DFT-r2SCAN run on Ta₄CuGe (tantalum copper germanide) [P4/mcc, No. 124] finished: mean interband ε2 from 800 to 2500 nm = 32